First-principles data

1. amorphous InGaZnO4, O atom (bonded to 5 Zn; 3.95 Å from the defect) at interstitial H (charge +1; as a hydroxyl; nearest metals Zn at 2.3 Å, Ga at 2.4 Å, Zn at 2.8 Å, In at 3.0 Å and Ga at 3.1 Å): r2SCAN meta-GGA (remark: such values missed their lab check; a learned potential made the glass; the structure isn't a minimum in HSE06; includes a lasting rearrangement of the glass; the sign means little, as η is near 1) C_Q(¹⁷O) 1.35 MHz, quadrupolar asymmetry parameter η_Q 0.98